DFT results

Task: estimate the r2SCAN+rVV10 result for (10-10)-oriented β-phase Si3N4 with 3 F in place of each of 6.0 N atoms per nm² of its originally bare surface (1.32 nm² cell) (remark: a rebuilt layer, which a real surface needn't reach).
Answer: mean net atomic charge (Bader) before modification, surface Si that gains 2 added F neighbours 3.12 e and q_Si from Bader analysis, averaged over surface Si with 2 bonded added F, after modification 3.31 e

Q: What does ωB97X-D3(BJ) give for the protonolysis reaction AlCl3(g) + HCOOH(g) → Al(HCOO)Cl2(g) + HCl(g)?
A: The length of the newly formed Al–O bond in the first product is 1.89 Å, the first-product Mayer bond order for the newly created Al–O bond is 1.33, the Hirshfeld atomic charge of aluminum in product 1 is 0.53 e, the H–Cl internuclear separation for the new bond in the second-listed product is 1.28 Å and the Mayer bond order of the second product's new hydrogen–chlorine bond is 0.99.

Q: What does rev-vdW-DF2//r2SCAN+rVV10 give for the reaction Ru(PhEt)(Et-chd) → Ru(PhEt)* + Et-chd* (Ru(PhEt)(Et-chd) = (1-ethyl-1,4-cyclohexadiene)(ethylbenzene)ruthenium) at a full inhibitor layer of bis(dimethylamino)dimethylsilane (bound by SiMe2(NMe2)2 → SiC6H17N2* + ½ H2; 1.9 per nm²), less one molecule per cell, on bare Ru(0001) (1.57 nm² cell) (remark: not checked against measurements)?
A: The ΔETS (vs. separated reactants) is -0.37 eV, the reaction barrier from the adsorbed state is 0.84 eV and the change in transition-state energy due to the inhibitor (inhibited − uninhibited, most favorable site on each) is 1.29 eV.

Q: What does HSE give for interstitial Cu in α-quartz SiO2 [P3221] (charge 0, spin 1/2, about C2 symmetry, nucleus: O with 2 Si at 1.61 to 1.62 Å, 3.35 Å from the atom with the most spin, mean of 2 alike) (remark: this charge is never the stable one)?
A: The net p-electron spin within the atom's projector augmented-wave sphere is 0.002 electrons.

Q: What does r2SCAN + one-dimensional multiphonon theory with HSE06 coupling give for a vacancy of N next to interstitial H in wurtzite GaN [P63mc] (net spin 0 μB at charge +2 and 1 μB at charge +1) (remark: one charge is never the lowest (negative U); one vibration describes it poorly; such values missed their lab check badly, and real capture can be far faster)?
A: The σp (direct multiphonon, 300 K, q = +1) is 9.8e-20 cm².

Q: What does rev-vdW-DF2 give for Si-terminated NiSi2(111) slab with adsorbed cyclo[CH(CH2CH3)CH2CH2CH2CH2] (remark: this method missed its lab check)?
A: The adsorption energy, with more negative values meaning stronger binding is -0.54 eV and the formation energy referenced to gas-phase CH4 and H2 is 4.10 eV.

Task: estimate the LC-ωPBE-D3(BJ)/SMD//B3LYP-D4 result for the aqueous cleavage of the Si-O bond of SiF2-O in the ring SiF2O(SiH2O)4 (a cluster model of SiO2) by HF (3 further explicit waters, etchant at 1 mol/L, associative path) (remark: this method missed its lab check).
Answer: complexation free energy at 25 °C (reactant complex minus separated reactants) 26.8 kJ mol⁻¹, Gibbs energy of activation for TS1 measured from the separated reactants (Si-F formation and H transfer, 25 °C) 39.0 kJ mol⁻¹, Gibbs energy of the addition intermediate at 25 °C measured from the isolated reactants 19.0 kJ mol⁻¹, Gibbs free energy ΔG at 25 °C of the second transition state, in which the Si–O bond breaks and H is transferred, referenced to infinitely separated reactants 48.8 kJ mol⁻¹ and ΔG of the product complex vs. separated reactants (25 °C) 29.1 kJ mol⁻¹

Q: What does ωB97X-D3(BJ) give for gaseous AlCl3(SMe2)⁺ (doublet, in loosely held pieces, cation of: trichloro(dimethyl sulfide)aluminium)?
A: The q_Hirshfeld(Al) is 0.58 e, the minimum Hirshfeld charge on a single Cl atom is -0.15 e, the most positive Hirshfeld charge on a single Cl atom is -0.12 e, the Al Hirshfeld spin population is 0.01, the lowest Hirshfeld spin population (Nα − Nβ) on one Cl atom is 0.00 and the highest Cl Hirshfeld spin population is 0.11.

Q: What does B2GP-PLYP-D3(BJ)//ωB97X-D3(BJ) give for dissociative ionization of gaseous AuCl(CO) to AuCl⁺ + CO + 2e⁻ by electron impact (remark: not checked against measurements)?
A: The thermochemical reaction threshold ΔE(0 K) is 12.81 eV.

Task: estimate the r2SCAN+rVV10 result for single Mg atom on suspended single-layer GaSe with one V_Se in the top face (where it lands from above, in a periodic sheet of 63 atoms).
Answer: HOMO level, with the atom-side vacuum level as zero -4.85 eV and bottom empty electronic level, measured from the vacuum level on the side where the atom sits -3.75 eV

Task: estimate the LAK result for orthorhombic Cu4Y3Si4 [Immm, no. 71] (r2SCAN structure, axes a < b < c).
Answer: areal ballistic conductance for transport normal to the (001) plane 0.179 ×10¹⁵ S/m², areal ballistic conductance for transport normal to the (100) plane 0.296 ×10¹⁵ S/m², areal ballistic conductance for transport normal to the (010) plane 0.227 ×10¹⁵ S/m², areal ballistic conductance for transport normal to the (110) plane 0.297 ×10¹⁵ S/m², areal ballistic conductance for transport normal to the (101) plane 0.290 ×10¹⁵ S/m² and areal ballistic conductance for transport normal to the (011) plane 0.229 ×10¹⁵ S/m²

Task: estimate the PBE0-D3(BJ)/SMD//B3LYP-D4 result for OH⁻-mediated Sn–O bond scission in the SnO2 model cluster Sn(OH)3-OSn(OH)3 in water (6 further explicit waters, etchant at 1 mol/L, hydrolysis) (remark: this method missed its lab check; the change with temperature is unreliable; rough, as its top isn't a saddle; the metal has fewer neighbors than in many solids, so may react far more easily than its film; the metal may hold too few waters; ωB97M-V's barriers on metals are below measured ones; forms with a further bridge, which can be much lower, were left out).
Answer: common logarithm of the transition-state theory (TST) rate per bond per second in 1 molar etchant at 80 °C 8.7

Task: estimate the ωB97M-V//r2SCAN+rVV10 result for SiH3(NMe2) adsorbed on Si(100)-(2×1), with one Cl on each dimer atom (coverage 0.85 per nm², intact) (remark: not checked against measurements).
Answer: Ead (negative values indicate attraction to the surface) -0.34 eV

Task: estimate the ωB97X-D3(BJ) result for the saddle point for the gas-phase WCl6 + SiH2I2 → WCl5I + SiH2ClI ligand-exchange reaction (singlet path).
Answer: magnitude of the imaginary vibrational frequency 74 cm^-1 and Hirshfeld charge of the first reactant fragment -0.04 e

Task: estimate the GGA-PBEsol result for the Cl_Si substitutional defect at the (112) symmetric [1-10]-tilt grain boundary in C11b MoSi2 (one solute atom per 0.82 nm²) (remark: not checked against measurements).
Answer: change in ideal work of separation per segregant atom, Rice-Wang thermodynamic model, segregant at its most favourable site on either fracture surface (negative if embrittling) -3.54 eV

Task: estimate the TASK result for hexagonal Rh3LuB2 [P6/mmm, no. 191] (remark: not checked against measurements).
Answer: spin-summed Fermi surface area 24.3 Å⁻², average Fermi velocity 6.91 ×10⁵ m/s and N(EF) 0.318 states/(eV atom)

Q: What does B2GP-PLYP-D3(BJ)//ωB97X-D3(BJ) give for the gas-phase dissociative electron attachment e⁻ + InOI → InO⁻ + I (remark: not checked against measurements)?
A: The thermochemical reaction threshold ΔE(0 K) is -0.02 eV.

Q: What does RPBE//r2SCAN+rVV10 give for the reaction Hacac → acac* + H* (by O-H scission; Hacac = acetylacetone (enol)) on Ru(0001) surface covered by disordered RuO2 with 3.8 OH/nm² (Ru native-oxide model) (1.57 nm² cell) (remark: not checked against measurements; its electronic state is in doubt; one patch of a glass that a learned potential made)?
A: The reaction energy before product desorption, relative to the separated reactants is 0.99 eV.

Task: estimate the HSE result for the Ni_i defect in 4H-SiC (4H polytype, charge +1, spin 1/2, about Cs symmetry, nucleus: Si with 4 C at 1.85 to 1.89 Å, 3.74 Å from the atom with the most spin) (remark: the isotropic part lacks core polarization).
Answer: ²⁹Si A-tensor principal component of least magnitude 8.09 MHz, intermediate-magnitude principal value of the ²⁹Si hyperfine tensor 8.38 MHz and largest-magnitude principal component of A(²⁹Si) 8.87 MHz

Q: What does HSE06+D3(BJ)//r2SCAN+rVV10 give for a single Sb adatom on a free monolayer of MoS2, with one top S in 16 missing (unreacted with the surface) (remark: the same calculation in r2SCAN+rVV10 missed its lab check)?
A: The adsorption energy relative to the isolated gas-phase atom (positive = exothermic) is 3.94 eV.

Q: What does PBE0-D3(BJ) give for the gas-phase reaction Cr(CO)5(PF3) → Cr(CO)4(PF3) + CO?
A: The interatomic distance from chromium to the carbon atom of the leaving ligand in the reactant is 1.888 Å, the Wiberg-Mayer bond order to the leaving group (total) is 0.78, the relaxed stretching force constant of the bond being broken is 246 N/m, the q_Bader(LG), reactant (LG = leaving group) is -0.20 e and the ΔE_elec for dissociation into unrelaxed fragments is 204 kJ mol⁻¹.

Q: What does GGA-PBEsol give for indium-doped wurtzite Al0.67Sc0.33N (2.08% of cation sites) (stress-free, one quasi-random Al31Sc16InN48 cell, single domain) (remark: not checked against measurements)?
A: The piezoelectric coefficient e33 is 2.64 C/m2, the piezoelectric coefficient e31 is -0.76 C/m2, the piezoelectric coefficient e15 is -0.26 C/m2 and the e31,f piezoelectric coefficient of a substrate-clamped film is -2.64 C/m2.

Q: What does rev-vdW-DF2 give for an ordered monolayer of the phosphonic acid C8H19O3P (R-PO(OH)2 → RPO3H* + ½ H2, R = octyl) on clean Cu(111) (5.21 molecules per nm², 2 per cell) (remark: this kind of calculation missed its lab check; such changes were mostly too negative)?
A: The work function shift relative to the uncoated surface is -1.28 eV.

Q: What does r²SCAN give for the oxygen vacancy after Cl addition in the near-interface region of Al2O3 (amorphous) on In2O3(001) (bixbyite) (7.3 Å into the bixbyite In2O3 from interface 1) (remark: one site in one model; shallow levels aren't counted)?
A: The charge state q of lowest formation energy for EF from VBM to CBM of bixbyite In2O3 is 1 e.

Task: estimate the r2SCAN-D4//ωB97X-D3(BJ) result for the gas-phase ion-pair formation e⁻ + GaMe(NHtBu) → Ga(NHtBu)⁺ + CH3⁻ + e⁻ (remark: not checked against measurements).
Answer: thermochemical reaction threshold ΔE(0 K) 8.83 eV

Task: estimate the ωB97M-V/SMD//B3LYP-D4 result for the aqueous cleavage of the Ge-Si bond of Ge(SiH3)(OH)2-SiH3 (a cluster model of SiGe) by water (helped by NH3) (3 further explicit waters, etchant at 1 mol/L, associative path) (remark: this method missed its lab check).
Answer: complexation free energy at 25 °C (reactant complex minus separated reactants) 16.4 kJ mol⁻¹, ΔG(INT1, adduct) at 25 °C relative to separated reactants 51.8 kJ mol⁻¹, relative free energy of the bond-cleaved second intermediate bearing a new group on its center (25 °C, sum of isolated reactants set to zero) 104.4 kJ mol⁻¹, Gibbs free energy change at 25 °C from the isolated reactants to the third transition state (transfer of hydrogen) 111.4 kJ mol⁻¹ and ΔG of the product complex vs. separated reactants (25 °C) -11.0 kJ mol⁻¹

Q: What does RPBE give for diffusion of interstitial He in cubic Ni [Fm-3m, no. 225] (ferromagnetic, at the highest saddle for diffusion in three dimensions, He next to 4 Ni)?
A: The q_Bader(He) is -0.12 e, the V_Bader(He) is 3.5 Å3, the He magnetic moment is 0.01 μB and the change in total magnetic moment relative to the perfect crystal is -0.4 μB.

Task: estimate the r2SCAN-D4/SMD//B3LYP-D4 with 12 explicit outer waters result for the aqueous equilibrium [SiO(OH)3]⁻ + C2H5NO2 ⇌ [Si(C2H4NO2)(OH)4]⁻ (ligand, in any protonation state: glycinate) (remark: not checked against measurements, and ωB97M-V/SMD's mean absolute error on binding constants is 1.8 log units).
Answer: log Keq at 25 °C -9.3

Task: estimate the HISS result for oxygen-vacancy–fluorine complex near the interface of an amorphous Al2O3 film on amorphous InGaZnO4 (6.6 Å into the amorphous InGaZnO4 from interface 2) (remark: one site in one model; a lower structure may be missing; not checked against measurements).
Answer: passivation reaction energy referenced to F2 molecules, with the Fermi level at mid-gap of amorphous InGaZnO4 (negative = exothermic) -3.11 eV and energy change on passivation from HF, evolving 1/2 H2, with the Fermi level at midgap of amorphous InGaZnO4 (exothermic < 0) -0.07 eV

Task: estimate the GGA-PBEsol result for ZrO2:Y (Pca2₁, 6.25% cation-site substitution, 1.56% of O sites vacant for charge balance) ((001) film at -1% biaxial strain, one quasi-random Zr30Y2O63 cell, single domain, axis 1 the long one and 3 along the polarization as counted from fluorite) (remark: not checked against measurements).
Answer: effective piezoelectric coefficient d33,f of a clamped film along the film normal -2.98 pm/V

Task: estimate the transition-state theory with Eckart tunneling on ωB97M-V//ωB97X-D3(BJ) result for the protonolysis reaction BCl3(g) + NH3(g) → BCl2NH2(g) + HCl(g) (remark: this method missed its lab check on rates).
Answer: log10 k_HPL at 100 °C (k in cm³/molecule/s) -15.8, log10 k_HPL at 200 °C (k in cm³/molecule/s) -15.2, log10 k_HPL at 300 °C (k in cm³/molecule/s) -14.8 and log10 k_HPL at 400 °C (k in cm³/molecule/s) -14.5

Q: What does CCSD(T)//PBE0-D3(BJ) give for the gas-phase reaction Al(CH2CHCH2)I2 → Al(CH2CHCH)I + HI (remark: not checked against measurements)?
A: The molar enthalpy of reaction at 298 K is 228.2 kJ mol⁻¹.